Simulation summary

We ran DFT-LDA on ScZn2 in No. 74 (with the lattice vectors of TmZn2) and found that its near-Fermi-level density of states (DOS, window half-width ≈ 0.4 eV) is 0.771 states/eV per atom.
We ran HSE03 on rock salt HfN and found that its near-Fermi-level density of states (DOS, window half-width ≈ 0.4 eV) is 0.269 states/eV per atom and its highest Gamma-point phonon wavenumber of the calculated cell is 516.5 cm-1.
When BaInAu2Zn2 in No. 12 is calculated with r²SCAN, the near-Fermi-level density of states (DOS, window half-width ≈ 0.4 eV) is 0.408 states/eV per atom and the highest Gamma-point phonon wavenumber of the calculated cell is 175.8 cm-1.
When LuPdAs in No. 62 is calculated with GGA-PBEsol, the near-Fermi-level density of states (DOS, window half-width ≈ 0.4 eV) is 0.119 states/eV per atom, the Voigt–Reuss–Hill shear modulus is 62.59 GPa, the VRH-averaged elastic modulus E is 161.3 GPa, the highest Gamma-point phonon wavenumber of the calculated cell is 217.1 cm-1, the Voigt-Reuss-Hill Poisson ratio ν_VRH is 0.288 and the longitudinal sound velocity v_l (polycrystalline) is 4.356 km s⁻¹.
When Mn4Co4BiSb3 in No. 215 (with the lattice vectors of Mn4Rh4BiSb3) is calculated with r²SCAN, the near-Fermi-level density of states (DOS, window half-width ≈ 0.4 eV) is 0.984 states/eV per atom and the DOS spin polarization near E_F is -51.67 %.
When La5YAu4Hg2 in No. 107 is calculated with GGA-PBEsol, the near-Fermi-level density of states (DOS, window half-width ≈ 0.4 eV) is 0.931 states/eV per atom, the Voigt–Reuss–Hill shear modulus is 19.27 GPa, the VRH-averaged elastic modulus E is 53.00 GPa, the elastic stiffness constant C11 is 102.9 GPa, the elastic stiffness constant C12 is 50.95 GPa and the elastic stiffness constant C13 is 60.17 GPa.
We ran rSCAN on In7N3Sb4 in No. 146 (under 2 GPa pressure) and found that its near-Fermi-level density of states (DOS, window half-width ≈ 0.4 eV) is 0.200 states/eV per atom.
We ran WC on CaY2Al9 in R-3m and found that its near-Fermi-level density of states (DOS, window half-width ≈ 0.4 eV) is 0.476 states/eV per atom.
We ran optPBE-vdW on YCoGe in No. 129 and found that its near-Fermi-level density of states (DOS, window half-width ≈ 0.4 eV) is 0.951 states/eV per atom.
When Ge2STe3 in Cm is calculated with rVV10, the near-Fermi-level density of states (DOS, window half-width ≈ 0.4 eV) is 0.471 states/eV per atom and the highest Gamma-point phonon wavenumber of the calculated cell is 340.3 cm-1.
When Mg4Sc4CoNi in No. 65 is calculated with r²SCAN, the near-Fermi-level density of states (DOS, window half-width ≈ 0.4 eV) is 0.564 states/eV per atom, the DOS spin polarization near E_F is -5.08 %, the highest Gamma-point phonon wavenumber of the calculated cell is 267.4 cm-1, the maximum site-projected spin moment is 1.494 μ_B and the enthalpy of mixing ΔH_mix from the I4/mmm end members Mg2Sc2Co and Mg2Sc2Ni is 11.59 meV atom⁻¹.
When Co3RhAs4 in No. 6 is calculated with optB88-vdW, the near-Fermi-level density of states (DOS, window half-width ≈ 0.4 eV) is 0.631 states/eV per atom and the enthalpy of mixing ΔH_mix from the Pnma end members RhAs and CoAs is 19.12 meV atom⁻¹.
We ran TM on ScTiAl6 in Fm-3m and found that its near-Fermi-level density of states (DOS, window half-width ≈ 0.4 eV) is 0.418 states/eV per atom and its enthalpy of mixing ΔH_mix from the Pm-3m end members TiAl3 and ScAl3 is 6.385 meV atom⁻¹.
We ran GGA-PBEsol on BaZnGe in No. 129 and found that its near-Fermi-level density of states (DOS, window half-width ≈ 0.4 eV) is 0.206 states/eV per atom and its highest Gamma-point phonon wavenumber of the calculated cell is 178.0 cm-1.
When Ti4CoCuAl4 in No. 38 is calculated with GGA-PBEsol, the near-Fermi-level density of states (DOS, window half-width ≈ 0.4 eV) is 0.797 states/eV per atom, the Voigt–Reuss–Hill shear modulus is 68.53 GPa, the VRH-averaged elastic modulus E is 175.3 GPa, the highest Gamma-point phonon wavenumber of the calculated cell is 342.6 cm-1, the enthalpy of mixing ΔH_mix from the I4mm end members Ti2CoAl2 and Ti2CuAl2 is 12.81 meV atom⁻¹ and the Voigt-Reuss-Hill Poisson ratio ν_VRH is 0.279.
We ran LAK on Ti4CN in No. 65 and found that its near-Fermi-level density of states (DOS, window half-width ≈ 0.4 eV) is 0.499 states/eV per atom.
We ran HSE on Y2GaP in No. 12 and found that its near-Fermi-level density of states (DOS, window half-width ≈ 0.4 eV) is 0.363 states/eV per atom and its highest Gamma-point phonon wavenumber of the calculated cell is 307.3 cm-1.
When IrCoCuAl3 in P4mm is calculated with GGA-PBEsol, the near-Fermi-level density of states (DOS, window half-width ≈ 0.4 eV) is 0.290 states/eV per atom, the DOS spin polarization near E_F is -0.04 % and the maximum site-projected spin moment is 0.395 μ_B.
We ran HSE on Sc3Cu2Al in No. 123 and found that its near-Fermi-level density of states (DOS, window half-width ≈ 0.4 eV) is 0.478 states/eV per atom.
We ran BEEF-vdW on Ta4Nb in No. 2 and found that its near-Fermi-level density of states (DOS, window half-width ≈ 0.4 eV) is 1.395 states/eV per atom.
We ran DFT-LDA on Ir5Ag in P4/mmm and found that its near-Fermi-level density of states (DOS, window half-width ≈ 0.4 eV) is 0.938 states/eV per atom.
We ran SOGGA on RuWO4 in No. 109 and found that its near-Fermi-level density of states (DOS, window half-width ≈ 0.4 eV) is 0.221 states/eV per atom.
When WSnSe3Te in No. 156 is calculated with r2SCAN+rVV10, the near-Fermi-level density of states (DOS, window half-width ≈ 0.4 eV) is 0.288 states/eV per atom.
We ran HSE on SrAgGe3 in No. 42 and found that its near-Fermi-level density of states (DOS, window half-width ≈ 0.4 eV) is 0.230 states/eV per atom.
When CaEuSn4 in No. 10 is calculated with HSE, the near-Fermi-level density of states (DOS, window half-width ≈ 0.4 eV) is 0.113 states/eV per atom, the DOS spin polarization near E_F is 13.27 %, the highest Gamma-point phonon wavenumber of the calculated cell is 171.9 cm-1, the maximum site-projected spin moment is 7.006 μ_B and the enthalpy of mixing ΔH_mix from the P-3m1 end members CaSn2 and EuSn2 is -0.686 meV atom⁻¹.
When W4Si7Ge in Imm2 is calculated with vdW-DF3-opt1, the near-Fermi-level density of states (DOS, window half-width ≈ 0.4 eV) is 0.148 states/eV per atom and the enthalpy of mixing ΔH_mix from the I4/mmm end members WSi2 and WGe2 is 8.010 meV atom⁻¹.
When Co5Si in No. 10 is calculated with PBEsol+SOC, the near-Fermi-level density of states (DOS, window half-width ≈ 0.4 eV) is 1.337 states/eV per atom, the maximum site-projected spin moment is 1.338 μ_B and the largest single-atom μ_orb (magnitude) is 0.060 μ_B.
We ran r2SCAN+rVV10 on Sc4HfZrCo6 in No. 139 and found that its near-Fermi-level density of states (DOS, window half-width ≈ 0.4 eV) is 0.392 states/eV per atom, its DOS spin polarization near E_F is 37.07 % and its maximum site-projected spin moment is 1.171 μ_B.
We ran r²SCAN on Zr3RuPt2 in No. 123 and found that its near-Fermi-level density of states (DOS, window half-width ≈ 0.4 eV) is 0.702 states/eV per atom and its highest Gamma-point phonon wavenumber of the calculated cell is 222.4 cm-1.
We ran LAK on InAl5As4Bi2 in P3m1 and found that its near-Fermi-level density of states (DOS, window half-width ≈ 0.4 eV) is 0.135 states/eV per atom.
When Zr3TiSe2Te6 in No. 10 (under biaxial strain of -1% in the (001) plane) is calculated with HSE06+D3(BJ), the near-Fermi-level density of states (DOS, window half-width ≈ 0.4 eV) is 0.229 states/eV per atom, the strain energy E_s is 1.610 meV atom⁻¹ and the half-trace of the in-plane stress tensor (compression negative) is -1.051 GPa.
We ran HSE on Ti3GeN2 in No. 194 and found that its near-Fermi-level density of states (DOS, window half-width ≈ 0.4 eV) is 0.340 states/eV per atom.